Computed values

| Formula | Symmetry | System | Functional | Remark | Minimum Ta–O interatomic distance in charge state +1 [Å] |
|---|---|---|---|---|---|
| Pb2ZrTiO6 | R3m | interstitial Ta | HSE06 | the guest may have taken a host atom's site; this charge state isn't settled | 1.91 |